Computed values

Formula  Space group  Theory  Effective mass of electrons at an angle of 8° to the crystallographic c axis [mₑ]  m_n* at 8° to the bc-plane normal [mₑ]  Conduction-band effective mass along b [mₑ]
CeLaRb2O4  #10  r2SCAN+U  0.65  0.75  0.78